Relaxed structures from a DFT study of Sn on Te's site in Bi3SbTe6 (R-3m)

They can include metastable forms and reference structures, such as a clean host or a free molecule. Learned potentials proposed many of the starting structures, and made any amorphous part.

A periodic cell (Bi18Sb6SnTe35, charge -1, atomic moments summing to 0.6 μB), relaxed in r2SCAN+rVV10:
60
Lattice="-4.3691 -2.5225 -10.4233 8.7383 5.045 -10.4233 0 -15.1351 0" pbc="T T T"
Bi 4.407 0.076 -18.883
Sb 4.351 -7.563 -18.813
Te 4.373 -10.013 -17.075
Te 2.232 -6.329 -17.072
Te 2.171 1.249 -17.123
Te 4.364 -2.536 -17.005
Te 0.023 -5.045 -14.264
Te -0.008 -12.686 -14.171
Te 2.245 -8.809 -14.199
Te 6.495 -8.79 -14.194
Te 4.379 -5.092 -14.206
Te 2.118 -1.234 -14.169
Te 6.602 -1.22 -14.199
Te 4.353 2.511 -14.234
Bi -2.196 -11.36 -12.486
Bi 2.205 -11.347 -12.458
Bi 0.023 -7.526 -12.509
Sb 4.386 -7.549 -12.473
Bi 2.173 -3.792 -12.485
Bi 6.604 -3.786 -12.507
Bi 4.383 0.013 -12.46
Bi 6.601 3.81 -12.469
Bi -2.259 -3.77 -12.381
Sb -0.013 -0.007 -12.443
Te -2.196 -13.878 -10.417
Te -4.365 -10.091 -10.423
Te 0.002 -10.085 -10.424
Te 4.387 -10.077 -10.43
Te -2.168 -6.329 -10.426
Te 2.187 -6.306 -10.422
Te 6.548 -6.285 -10.424
Sn -4.363 -2.519 -10.419
Te -0.008 -2.535 -10.419
Te 4.378 -2.527 -10.423
Te 2.19 1.262 -10.424
Te 6.578 1.269 -10.435
Bi 6.638 -8.837 -8.452
Bi -0.001 -12.621 -8.388
Bi 2.204 -8.817 -8.363
Sb -0.005 -5.064 -8.391
Bi -2.221 -1.283 -8.369
Bi 2.179 -1.261 -8.385
Bi 6.575 -1.25 -8.364
Sb 4.393 2.535 -8.413
Bi -2.221 -8.826 -8.342
Bi 4.355 -5.08 -8.344
Te -2.225 -11.391 -6.656
Te 2.263 -11.377 -6.68
Te -2.115 -3.821 -6.656
Te 2.132 -3.803 -6.657
Te 4.389 0.079 -6.679
Te 4.355 -7.565 -6.58
Te 0.001 -7.519 -6.646
Te 0.029 0.013 -6.612
Te 0.017 -10.078 -3.841
Te 2.149 -6.28 -3.784
Te 0.007 -2.594 -3.771
Te 2.209 1.274 -3.721
Sb 0.026 -5.04 -2.054
Bi -0.023 -12.685 -1.96

A periodic cell (Bi18Sb6SnTe35, charge +1, atomic moments summing to 0.6 μB), relaxed in r2SCAN+rVV10:
60
Lattice="-4.3691 -2.5225 -10.4233 8.7383 5.045 -10.4233 0 -15.1351 0" pbc="T T T"
Sb 4.346 -7.546 -18.823
Bi 4.378 0.052 -18.781
Te 2.222 -6.299 -17.098
Te 2.132 1.228 -17.068
Te 4.361 -9.954 -17.004
Te 4.366 -2.529 -17.01
Te 4.324 -12.635 -14.29
Te 0.003 -5.049 -14.261
Te 6.458 -8.764 -14.232
Te 4.335 -5.079 -14.165
Te 2.114 -1.228 -14.155
Te 6.623 -1.247 -14.165
Te 0.004 -12.682 -14.147
Te 2.232 -8.775 -14.15
Bi 6.562 3.771 -12.629
Bi -0.004 -7.542 -12.458
Bi -2.244 -3.79 -12.546
Bi 6.587 -3.805 -12.469
Bi 4.386 0.008 -12.463
Sb 0.004 -15.131 -12.416
Bi -2.195 -11.386 -12.45
Bi 2.205 -11.332 -12.447
Sb 4.373 -7.541 -12.436
Bi 2.154 -3.773 -12.449
Te -2.219 -13.924 -10.395
Te 0.009 -10.1 -10.42
Te 4.465 -10.09 -10.437
Te -2.198 -6.289 -10.426
Te 2.181 -6.303 -10.424
Te 6.568 -6.322 -10.422
Sn -4.336 -2.535 -10.416
Te -0.105 -2.521 -10.409
Te 4.357 -2.508 -10.426
Te 2.183 1.262 -10.425
Te 6.592 1.313 -10.445
Bi -0.014 -12.617 -8.379
Sb 4.37 -12.61 -8.437
Bi -2.215 -8.805 -8.377
Bi 2.212 -8.838 -8.399
Sb -0.01 -5.066 -8.412
Bi 4.372 -5.069 -8.392
Bi 2.157 -1.278 -8.397
Bi 6.557 -1.228 -8.388
Bi 6.622 -8.827 -8.327
Bi -2.193 -16.38 -8.204
Te -2.253 -11.365 -6.685
Te 2.259 -11.375 -6.693
Te 0.033 -7.531 -6.681
Te 2.137 -3.836 -6.698
Te 4.362 0.071 -6.7
Te 4.38 -7.57 -6.602
Te -2.091 -3.849 -6.609
Te 0.053 -15.101 -6.546
Te 2.237 -13.838 -3.785
Te 0.004 -10.099 -3.822
Te 2.147 -6.316 -3.753
Te 0.003 -2.656 -3.848
Bi -0.011 -12.677 -2.05
Sb 0.027 -5.066 -2.031
Te 0 -7.566 0

A periodic cell (Bi18Sb6SnTe35, charge +3, atomic moments summing to 0.6 μB), relaxed in r2SCAN+rVV10:
60
Lattice="-4.3691 -2.5225 -10.4233 8.7383 5.045 -10.4233 0 -15.1351 0" pbc="T T T"
Sb 4.337 -7.557 -18.847
Bi 4.327 -0.054 -18.683
Te 2.054 -13.945 -17.051
Te 2.238 -6.33 -17.134
Te 4.328 -2.533 -17.067
Te 4.203 -9.933 -16.867
Te 0.024 -5.136 -14.353
Te 6.39 -8.792 -14.278
Te 0.024 -12.661 -14.191
Te 4.361 -12.612 -14.234
Te 4.313 -5.112 -14.173
Te 2.151 -1.216 -14.187
Te 2.18 -8.787 -14.115
Te 6.589 -1.289 -14.112
Bi -2.149 -3.843 -12.774
Bi 6.501 3.753 -12.611
Sb 0.079 -15.087 -12.504
Bi -2.224 -11.375 -12.544
Bi 2.145 -3.805 -12.544
Bi 2.182 -11.327 -12.41
Bi -0.047 -7.577 -12.421
Sb 4.342 -7.57 -12.425
Bi 6.522 -3.823 -12.421
Bi 4.389 -0.011 -12.414
Te -2.233 -6.233 -10.45
Te -2.262 -14.028 -10.423
Te -0.053 -10.152 -10.43
Te 4.414 -10.093 -10.425
Te 6.594 -6.384 -10.45
Te 2.139 -6.292 -10.434
Te 8.727 -2.569 -10.435
Te -0.169 -2.514 -10.422
Te 4.292 -2.534 -10.434
Sn -3.016 -1.744 -10.385
Te 2.146 1.24 -10.425
Te 6.574 1.303 -10.426
Bi -2.202 -8.802 -8.45
Bi 2.141 -8.845 -8.46
Bi 6.518 -1.29 -8.459
Sb -0.007 -5.083 -8.423
Bi 4.383 -5.072 -8.448
Sb 4.324 2.497 -8.445
Bi -0.021 -12.636 -8.304
Bi 6.484 -8.836 -8.261
Bi 2.156 -1.269 -8.307
Bi -2.21 -1.277 -7.561
Te 2.217 -11.356 -6.704
Te -2.272 -11.334 -6.712
Te 0.004 -7.515 -6.709
Te 2.153 -3.869 -6.708
Te 4.378 0.031 -6.704
Te 4.337 -7.601 -6.643
Te -2.131 -4.007 -6.442
Te 0.222 0.124 -6.304
Te 2.29 1.319 -3.953
Te -0.071 -10.024 -3.931
Te -0.047 -2.683 -3.856
Te 2.101 -6.321 -3.752
Bi -0.034 -12.555 -2.352
Sb -0.013 -5.068 -2.004

A periodic cell (Bi18Sb6SnTe35, charge -2), relaxed in r2SCAN+rVV10 with forces of up to 0.11 eV/Å left:
60
Lattice="-4.3691 -2.5225 -10.4233 8.7383 5.045 -10.4233 0 -15.1351 0" pbc="T T T"
Sb 4.35 -7.584 -18.794
Bi 4.376 -0.004 -18.794
Te 2.161 -13.885 -17.083
Te 4.356 -10.014 -17.098
Te 2.23 -6.311 -17.064
Te 4.385 -2.509 -17.014
Te 4.35 2.513 -14.251
Te 0.001 -12.646 -14.173
Te 2.242 -8.789 -14.198
Te 6.513 -8.822 -14.207
Te 4.387 -5.117 -14.171
Te 0.013 -5.02 -14.23
Te 6.579 -1.245 -14.19
Te 2.106 -1.235 -14.146
Bi 2.19 -11.351 -12.483
Bi -2.173 -11.35 -12.494
Sb 4.39 -7.552 -12.473
Bi 0.011 -7.542 -12.498
Bi 6.568 -3.794 -12.482
Bi 4.365 0.005 -12.472
Bi 6.555 3.764 -12.487
Bi -2.074 -3.731 -12.37
Bi 2.1 -3.733 -12.363
Sb 0.003 -0.099 -12.323
Te -2.191 -13.861 -10.423
Te 2.193 -13.859 -10.409
Te -0.002 -10.087 -10.424
Te 4.371 -10.086 -10.422
Te 8.721 -10.087 -10.427
Te -2.191 -6.317 -10.439
Te 2.192 -6.316 -10.426
Te 6.554 -6.304 -10.424
Sn 0.003 -2.52 -10.428
Te 4.39 -2.525 -10.419
Te 6.555 1.263 -10.425
Sb -0.008 -4.94 -8.536
Bi -2.096 -1.311 -8.496
Bi 2.078 -1.313 -8.474
Bi -0.013 -12.635 -8.355
Bi -2.192 -8.824 -8.362
Bi 2.17 -8.829 -8.354
Bi 6.544 -8.814 -8.363
Bi 4.35 -5.071 -8.351
Bi 6.553 -1.24 -8.36
Sb 4.373 2.503 -8.381
Te -0.004 -7.529 -6.677
Te -2.106 -3.804 -6.705
Te 2.103 -3.817 -6.699
Te 4.396 0.082 -6.672
Te -2.241 -11.387 -6.649
Te 2.253 -11.396 -6.641
Te 4.351 -7.57 -6.574
Te -0.011 -0.022 -6.623
Te 0.019 -10.087 -3.849
Te 2.113 -6.263 -3.785
Te -0.023 -2.599 -3.751
Te 2.263 1.296 -3.722
Bi 0.014 -12.586 -2.068
Sb -0.006 -5.024 -2.047
Te -0.001 -7.566 -0.002

A periodic cell (Bi18Sb6SnTe35), relaxed in r2SCAN+rVV10:
60
Lattice="-4.3691 -2.5225 -10.4233 8.7383 5.045 -10.4233 0 -15.1351 0" pbc="T T T"
Sb 4.358 -7.586 -18.799
Bi 4.348 -0.011 -18.809
Te 2.135 -13.89 -17.092
Te 4.362 -10.001 -17.076
Te 2.22 -6.329 -17.07
Te 4.384 -2.521 -17.029
Te 4.35 -12.612 -14.243
Te 2.235 -8.823 -14.177
Te 6.518 -8.8 -14.202
Te 4.378 -5.135 -14.194
Te 0.014 -5.033 -14.237
Te 2.132 -1.23 -14.184
Te 6.601 -1.24 -14.177
Te -0.006 -12.75 -14.088
Bi 0.018 -7.535 -12.469
Sb 4.381 -7.548 -12.472
Bi 6.525 -3.8 -12.488
Sb 0.023 -0.067 -12.474
Bi 4.388 0.016 -12.46
Bi 6.58 3.755 -12.519
Bi -2.221 -11.342 -12.402
Bi 2.232 -11.344 -12.421
Bi -2.111 -3.714 -12.448
Bi 2.13 -3.719 -12.394
Te -2.194 -13.89 -10.401
Te 0 -10.089 -10.424
Te 4.389 -10.097 -10.432
Te 8.723 -10.087 -10.44
Te -2.179 -6.259 -10.439
Te 2.197 -6.288 -10.447
Te 6.555 -6.305 -10.425
Sn 0.002 -2.521 -10.425
Te 4.385 -2.525 -10.408
Te 8.718 -2.512 -10.418
Te 2.181 1.22 -10.407
Te 6.554 1.263 -10.424
Bi -2.127 -1.325 -8.455
Bi -0.016 -12.641 -8.376
Bi -2.232 -8.831 -8.425
Bi 2.221 -8.833 -8.447
Bi 6.582 -8.811 -8.36
Bi 4.371 -5.073 -8.363
Sb -0.025 -4.975 -8.377
Bi 2.113 -1.331 -8.399
Sb 4.355 2.501 -8.396
Bi 6.525 -1.229 -8.333
Te 0.008 -7.426 -6.761
Te -2.235 -11.355 -6.67
Te 2.242 -11.352 -6.702
Te -2.129 -3.812 -6.663
Te 4.362 -7.601 -6.609
Te 2.116 -3.854 -6.643
Te -0.011 -0.01 -6.61
Te 4.391 0.1 -6.641
Te 2.254 -13.809 -3.785
Te 0.007 -10.054 -3.815
Te -0.024 -2.619 -3.785
Te 2.13 -6.299 -3.723
Bi 0.001 -12.582 -2.061
Sb 0.012 -5.02 -2.029

A periodic cell (Bi18Sb6SnTe35, atomic moments summing to 1.1 μB), relaxed in r2SCAN+rVV10:
60
Lattice="-4.3691 -2.5225 -10.4233 8.7383 5.045 -10.4233 0 -15.1351 0" pbc="T T T"
Sb 4.369 -7.576 -18.822
Bi 4.371 -0.007 -18.816
Te 4.369 -10.017 -17.088
Te 2.241 -6.337 -17.094
Te 2.151 1.237 -17.104
Te 4.364 -2.511 -17.035
Te 0.016 -5.072 -14.311
Te -0.004 -12.69 -14.163
Te 2.249 -8.821 -14.182
Te 6.501 -8.794 -14.178
Te 4.374 -5.117 -14.181
Te 2.116 -1.235 -14.187
Te 6.588 -1.235 -14.17
Te 4.371 2.516 -14.232
Bi -2.189 -11.363 -12.465
Bi 2.201 -11.369 -12.46
Bi 0.02 -7.554 -12.482
Bi -2.117 -3.766 -12.54
Bi 2.112 -3.772 -12.473
Bi 6.551 -3.781 -12.463
Bi 4.368 0.009 -12.454
Bi 6.566 3.782 -12.472
Sb 4.372 -7.559 -12.447
Sb -0.004 -0.077 -12.428
Te -2.183 -13.882 -10.417
Te -0.001 -10.086 -10.425
Te 4.376 -10.099 -10.422
Te -2.164 -6.275 -10.442
Te 2.184 -6.296 -10.43
Te 6.554 -6.304 -10.423
Te -4.318 -2.517 -10.438
Sn 0 -2.52 -10.427
Te 4.32 -2.528 -10.411
Te 8.732 -2.512 -10.424
Te 2.165 1.231 -10.406
Te 6.554 1.263 -10.424
Bi -0.019 -12.619 -8.37
Bi -2.204 -8.806 -8.386
Bi 2.189 -8.817 -8.381
Bi 6.56 -8.829 -8.385
Bi 4.362 -5.071 -8.367
Sb 0.003 -4.963 -8.425
Bi -2.11 -1.271 -8.376
Bi 6.543 -1.256 -8.377
Sb 4.36 2.515 -8.397
Bi 2.118 -1.277 -8.31
Te -2.247 -11.354 -6.666
Te 2.234 -11.369 -6.675
Te 0.002 -7.485 -6.69
Te -2.116 -3.806 -6.661
Te 4.385 -7.591 -6.601
Te 2.139 -3.836 -6.629
Te 4.406 0.086 -6.642
Te -0.014 -15.102 -6.543
Te 2.227 -13.82 -3.796
Te -0.013 -10.067 -3.823
Te -0.035 -2.606 -3.783
Te 2.131 -6.287 -3.746
Bi 0.008 -12.584 -2.053
Sb 0.007 -5.035 -2.026

A periodic cell (Bi18Sb6SnTe35, charge +2), relaxed in r2SCAN+rVV10:
60
Lattice="-4.3691 -2.5225 -10.4233 8.7383 5.045 -10.4233 0 -15.1351 0" pbc="T T T"
Sb 4.397 -7.586 -18.914
Bi 4.338 -0.02 -18.825
Te 2.106 -13.904 -17.172
Te 4.482 -10.06 -17.19
Te 2.28 -6.374 -17.145
Te 4.325 -2.537 -17.052
Te 0.051 -5.099 -14.46
Te 4.449 -5.102 -14.254
Te 2.178 -1.152 -14.318
Te 0 -12.71 -14.158
Te 4.35 -12.557 -14.166
Te 2.251 -8.828 -14.19
Te 6.623 -1.231 -14.155
Te 6.433 -8.743 -14.111
Bi -2.139 -3.749 -12.852
Bi 2.192 -3.731 -12.728
Sb 0.018 -15.12 -12.629
Bi 0.006 -7.564 -12.528
Sb 4.347 -7.505 -12.487
Bi -2.203 -11.373 -12.395
Bi 2.202 -11.327 -12.393
Bi 6.542 -11.312 -12.43
Bi 6.589 -3.768 -12.417
Bi 4.38 0.044 -12.437
Te -2.07 -6.128 -10.476
Te -2.152 -13.934 -10.425
Te 4.353 -10.057 -10.424
Te -4.347 -10.041 -10.429
Te -0.006 -10.033 -10.419
Te 6.523 -6.291 -10.411
Te 2.031 -6.111 -10.41
Sn -0.069 -3.84 -10.357
Te -4.237 -2.562 -10.442
Te 4.272 -2.534 -10.446
Te 2.143 1.19 -10.441
Te 6.572 1.257 -10.438
Sb 4.344 -12.585 -8.508
Bi 6.604 -8.834 -8.455
Bi 0.003 -12.609 -8.426
Bi 4.372 -5.055 -8.361
Bi 6.523 -1.294 -8.422
Bi -2.171 -8.812 -8.309
Bi 2.164 -8.778 -8.336
Bi -2.09 -1.341 -8.347
Bi 2.153 -1.254 -8.227
Sb -0.035 -5.067 -7.69
Te 2.256 -11.333 -6.753
Te -2.238 -11.369 -6.729
Te 4.348 0.091 -6.702
Te -0.013 -15.069 -6.552
Te 4.438 -7.59 -6.638
Te -0.001 -7.799 -6.366
Te -2.273 -3.762 -6.444
Te 2.238 -3.758 -6.425
Te 2.169 -13.746 -3.926
Te -0.11 -2.579 -3.867
Te 2.14 -6.331 -3.751
Te -0.003 -10.123 -3.734
Sb 0.014 -5.014 -2.108
Bi 0.007 -12.602 -1.979

A periodic cell (Bi18Sb6SnTe35, charge +4), relaxed in r2SCAN+rVV10:
60
Lattice="-4.3691 -2.5225 -10.4233 8.7383 5.045 -10.4233 0 -15.1351 0" pbc="T T T"
Sb 4.383 -7.548 -18.941
Bi 4.297 -0.02 -18.808
Te 2.089 -13.895 -17.151
Te 4.423 -10.025 -17.159
Te 2.287 -6.362 -17.147
Te 4.308 -2.535 -17.076
Te 0.028 -5.065 -14.383
Te 4.441 -5.076 -14.281
Te 2.199 -1.157 -14.301
Te 0.009 -12.711 -14.19
Te 4.364 -12.552 -14.181
Te 2.253 -8.838 -14.215
Te 6.479 -8.77 -14.168
Te 6.587 -1.215 -14.176
Bi -2.218 -3.722 -12.766
Bi 2.337 -3.726 -12.704
Sb 0.032 -15.091 -12.619
Bi 0.009 -7.61 -12.568
Sb 4.399 -7.545 -12.559
Bi -2.197 -11.364 -12.45
Bi 2.195 -11.328 -12.416
Bi 6.534 -11.3 -12.421
Bi 6.607 -3.763 -12.44
Bi 4.377 0.063 -12.434
Te -2.178 -6.297 -10.483
Te 2.137 -6.252 -10.474
Te -4.281 -2.514 -10.455
Te 4.302 -2.528 -10.469
Te -2.167 -13.903 -10.436
Te -0.013 -10.056 -10.429
Te 4.337 -10.058 -10.416
Te -4.347 -10.05 -10.438
Te 6.529 -6.282 -10.436
Te 2.141 1.205 -10.429
Te 6.571 1.286 -10.427
Sn -0.055 -4.361 -10.251
Sb 4.333 -12.576 -8.484
Bi 6.558 -8.832 -8.451
Bi -0.003 -12.589 -8.406
Bi -2.211 -8.838 -8.355
Bi 2.184 -8.814 -8.369
Bi 4.413 -5.051 -8.367
Bi 6.537 -1.291 -8.43
Bi -2.203 -16.326 -8.329
Bi 2.192 -1.181 -8.242
Sb 0.006 -4.974 -7.46
Te -2.248 -11.382 -6.708
Te 2.245 -11.342 -6.722
Te 4.419 -7.579 -6.651
Te 4.353 0.082 -6.681
Te -0.004 -15.063 -6.568
Te -0.007 -7.615 -6.428
Te -2.288 -3.726 -6.396
Te 2.328 -3.72 -6.318
Te 2.173 -13.778 -3.912
Te 0.001 -10.072 -3.822
Te 2.131 -6.329 -3.78
Te -0.062 -2.529 -3.831
Sb -0.015 -5.042 -2.146
Bi 0.021 -12.605 -2.03

A periodic cell (Bi18Sb6SnTe35, charge -1, atomic moments summing to 0.6 μB), relaxed in r2SCAN+rVV10:
60
Lattice="-4.3691 -2.5225 -10.4233 8.7383 5.045 -10.4233 0 -15.1351 0" pbc="T T T"
Sb 4.352 -7.577 -18.804
Bi 4.371 -0.007 -18.801
Te 2.156 -13.888 -17.082
Te 4.361 -10.012 -17.093
Te 2.225 -6.323 -17.074
Te 4.389 -2.509 -17.013
Te 4.348 -12.62 -14.252
Te 2.241 -8.808 -14.197
Te 6.518 -8.811 -14.2
Te 4.382 -5.122 -14.176
Te 0.015 -5.027 -14.24
Te 2.118 -1.233 -14.177
Te 6.583 -1.243 -14.19
Te -0.003 -12.693 -14.134
Bi 2.202 -11.35 -12.465
Bi -2.192 -11.347 -12.459
Sb 4.387 -7.559 -12.469
Bi 0.02 -7.535 -12.486
Bi 6.556 -3.791 -12.48
Bi 4.366 0.008 -12.469
Bi 6.56 3.758 -12.499
Bi -2.093 -3.724 -12.411
Bi 2.12 -3.722 -12.394
Sb 0.022 -0.078 -12.387
Te -2.188 -13.876 -10.415
Te -0.002 -10.087 -10.425
Te 4.379 -10.092 -10.424
Te 8.725 -10.089 -10.436
Te -2.186 -6.292 -10.439
Te 2.188 -6.301 -10.434
Te 6.553 -6.305 -10.425
Sn 0.001 -2.52 -10.426
Te 4.386 -2.523 -10.41
Te 8.73 -2.518 -10.423
Te 2.186 1.251 -10.409
Te 6.554 1.262 -10.425
Sb -0.024 -4.963 -8.465
Bi -2.118 -1.32 -8.457
Bi -0.02 -12.641 -8.365
Bi -2.206 -8.825 -8.38
Bi 2.191 -8.831 -8.39
Bi 6.554 -8.818 -8.368
Bi 4.349 -5.068 -8.359
Bi 2.096 -1.319 -8.437
Sb 4.374 2.502 -8.372
Bi 6.549 -1.232 -8.348
Te -2.242 -11.37 -6.652
Te 2.24 -11.375 -6.665
Te 0 -7.481 -6.719
Te -2.12 -3.808 -6.673
Te 2.105 -3.831 -6.672
Te 4.401 0.086 -6.65
Te 4.36 -7.582 -6.591
Te -0.012 -0.016 -6.612
Te 2.263 -13.825 -3.753
Te 0.011 -10.076 -3.832
Te 2.126 -6.28 -3.76
Te -0.029 -2.605 -3.773
Bi 0.02 -12.588 -2.062
Sb -0.006 -5.021 -2.05

A periodic cell (Bi18Sb6SnTe35, charge +1, atomic moments summing to 0.6 μB), relaxed in r2SCAN+rVV10:
60
Lattice="-4.3691 -2.5225 -10.4233 8.7383 5.045 -10.4233 0 -15.1351 0" pbc="T T T"
Sb 4.373 -7.582 -18.829
Bi 4.351 -0.013 -18.829
Te 2.132 -13.9 -17.111
Te 4.369 -10.009 -17.084
Te 2.244 -6.355 -17.101
Te 4.365 -2.522 -17.05
Te 0.016 -5.077 -14.301
Te 2.247 -8.839 -14.165
Te 6.497 -8.778 -14.174
Te 4.369 -5.126 -14.188
Te 2.133 -1.226 -14.199
Te 6.603 -1.231 -14.158
Te 4.373 2.525 -14.219
Te -0.009 -12.747 -14.121
Bi -2.14 -3.764 -12.581
Bi 0.021 -7.558 -12.465
Bi 2.126 -3.764 -12.488
Bi 6.528 -3.782 -12.463
Sb 0.006 -0.076 -12.502
Bi 6.576 3.785 -12.483
Bi -2.21 -11.359 -12.421
Bi 2.222 -11.366 -12.426
Sb 4.368 -7.552 -12.442
Bi 4.385 0.016 -12.441
Te -2.182 -13.897 -10.407
Te 0 -10.089 -10.424
Te 4.381 -10.103 -10.425
Te 2.183 -6.279 -10.442
Te 6.554 -6.305 -10.424
Te -2.152 -6.238 -10.447
Te -4.32 -2.515 -10.444
Sn 0 -2.521 -10.425
Te 4.32 -2.527 -10.407
Te 8.725 -2.507 -10.422
Te 2.152 1.196 -10.4
Te 6.553 1.263 -10.425
Bi -0.018 -12.62 -8.383
Sb 4.348 -12.622 -8.407
Bi -2.222 -8.809 -8.422
Bi 2.21 -8.816 -8.429
Bi 6.58 -8.83 -8.388
Bi 4.373 -5.077 -8.373
Bi -2.126 -1.278 -8.363
Bi 6.531 -1.259 -8.366
Sb -0.004 -4.966 -8.344
Bi 2.139 -1.279 -8.268
Te -2.242 -11.338 -6.684
Te 2.234 -11.343 -6.705
Te 0.009 -7.429 -6.727
Te 4.39 -7.612 -6.62
Te 2.146 -3.853 -6.599
Te -2.132 -3.817 -6.649
Te 4.398 0.086 -6.63
Te -0.019 -15.102 -6.545
Te 2.227 -13.803 -3.823
Te -0.017 -10.044 -3.807
Te -0.031 -2.609 -3.793
Te 2.137 -6.306 -3.72
Bi -0.003 -12.578 -2.052
Sb 0.02 -5.034 -2.015

A periodic cell (Bi18Sb6SnTe35, charge +3, atomic moments summing to 0.6 μB), relaxed in r2SCAN+rVV10:
60
Lattice="-4.3691 -2.5225 -10.4233 8.7383 5.045 -10.4233 0 -15.1351 0" pbc="T T T"
Sb 4.382 -7.555 -18.94
Bi 4.323 -0.011 -18.82
Te 2.1 -13.898 -17.163
Te 4.436 -10.033 -17.17
Te 2.28 -6.365 -17.153
Te 4.321 -2.527 -17.066
Te 0.041 -5.075 -14.413
Te 4.441 -5.084 -14.278
Te 2.193 -1.158 -14.303
Te 0.003 -12.715 -14.178
Te 4.36 -12.554 -14.172
Te 2.248 -8.836 -14.204
Te 6.607 -1.215 -14.174
Te 6.465 -8.76 -14.145
Bi -2.184 -3.748 -12.793
Bi 2.282 -3.735 -12.712
Sb 0.029 -15.102 -12.617
Bi 0.003 -7.587 -12.554
Sb 4.375 -7.528 -12.534
Bi -2.201 -11.367 -12.426
Bi 2.196 -11.333 -12.403
Bi 6.536 -11.302 -12.421
Bi 6.598 -3.762 -12.432
Bi 4.382 0.056 -12.432
Te -2.123 -6.223 -10.479
Te 4.291 -2.527 -10.456
Te -2.163 -13.911 -10.433
Te 4.344 -10.052 -10.426
Te -0.015 -10.048 -10.426
Te 6.523 -6.288 -10.431
Te 2.095 -6.201 -10.448
Te -4.261 -2.535 -10.441
Te 2.147 1.203 -10.437
Te 6.579 1.275 -10.435
Sn -0.038 -4.145 -10.294
Sb 4.342 -12.577 -8.498
Bi 6.569 -8.833 -8.458
Bi 0 -12.599 -8.421
Bi 4.39 -5.05 -8.372
Bi 6.537 -1.284 -8.427
Bi -2.175 -16.376 -8.315
Bi -2.191 -8.826 -8.333
Bi 2.164 -8.8 -8.346
Bi 2.183 -1.21 -8.223
Sb -0.019 -5.02 -7.542
Te -2.249 -11.38 -6.725
Te 2.253 -11.346 -6.739
Te 4.357 0.095 -6.688
Te -0.005 -15.057 -6.555
Te 4.421 -7.58 -6.647
Te -0.013 -7.774 -6.383
Te -2.297 -3.719 -6.418
Te 2.299 -3.717 -6.385
Te 2.175 -13.768 -3.909
Te -0.083 -2.547 -3.85
Te -0.001 -10.11 -3.775
Te 2.134 -6.331 -3.779
Sb 0.003 -5.028 -2.137
Bi 0.015 -12.606 -2.006
Te 0.016 -7.525 -0.02

A periodic cell (Bi18Sb6SnTe35, charge +4), relaxed in r2SCAN+rVV10:
60
Lattice="-4.3691 -2.5225 -10.4233 8.7383 5.045 -10.4233 0 -15.1351 0" pbc="T T T"
Sb 4.374 -7.402 -19.032
Bi 4.378 -0.053 -18.811
Te 2.292 -6.33 -17.078
Te 2.186 1.262 -17.1
Te 4.366 -10.104 -17.025
Te 4.373 -2.524 -16.981
Sn 4.273 -12.589 -15.45
Te 0.003 -5.034 -14.286
Te 0.047 -12.677 -14.156
Te 2.249 -8.819 -14.173
Te 6.515 -8.844 -14.161
Te 4.364 -5.123 -14.196
Te 6.598 -1.226 -14.161
Te 2.172 -1.206 -14.138
Bi -2.217 -11.364 -12.486
Sb 4.445 -7.596 -12.545
Bi -0.01 -7.542 -12.52
Bi -2.105 -3.812 -12.478
Bi 2.159 -3.828 -12.484
Bi 6.596 -3.819 -12.534
Sb -0.015 -0.026 -12.513
Bi 2.059 -11.274 -12.348
Bi 4.385 -0.182 -12.295
Bi 6.682 3.845 -12.23
Te 0.042 -10.121 -10.478
Te 4.377 -2.518 -10.461
Te -2.2 -13.889 -10.403
Te -4.336 -10.114 -10.391
Te 4.375 -10.068 -10.376
Te -2.159 -6.338 -10.441
Te 2.174 -6.277 -10.363
Te 6.545 -6.285 -10.435
Te -0.012 -2.538 -10.405
Te 6.597 1.246 -10.365
Te 2.194 1.249 -10.349
Sb 0.153 -5.132 -8.591
Sb 4.218 2.421 -8.571
Bi 6.506 -8.805 -8.43
Bi -0.047 -12.612 -8.311
Bi 2.193 -8.881 -8.281
Bi -2.206 -8.771 -8.271
Bi 2.171 -1.322 -8.312
Bi -2.112 -1.222 -8.265
Bi 6.532 -1.248 -8.28
Bi 4.419 -5.123 -8.237
Te -2.279 -11.381 -6.672
Te 2.255 -11.44 -6.662
Te 0.04 -7.481 -6.664
Te 2.116 -3.866 -6.66
Te 4.341 0.082 -6.662
Te 4.384 -7.608 -6.55
Te -2.256 -3.734 -6.524
Te 0.033 0.008 -6.545
Te 0.026 -10.11 -3.867
Te 2.125 -6.29 -3.773
Te 2.265 1.294 -3.761
Te -0.021 -2.56 -3.739
Bi 0.03 -12.55 -2.056
Sb 0.02 -4.983 -2.119
Te -0.018 -0.021 -0.04
